Simulation summary

According to r2SCAN, Ba3SrSn2 in Ibam has a Ba root mean square displacement (1D RMSD) at 298 K of 0.160 angstrom, a Sr root mean square displacement (1D RMSD) at 298 K of 0.127 angstrom and a Sn root mean square displacement (1D RMSD) at 298 K of 0.132 angstrom.
At the r2SCAN+rVV10 level, technetium(III) bromide in Pmmn, no. 59 shows a vib. free energy (50 K) of 25 meV/atom, a vib. free energy (100 K) of 19 meV/atom, a vib. free energy (200 K) of -5 meV/atom, a vib. free energy (298 K) of -41 meV/atom, a vib. free energy (600 K) of -194 meV/atom and a vib. free energy (1000 K) of -457 meV/atom.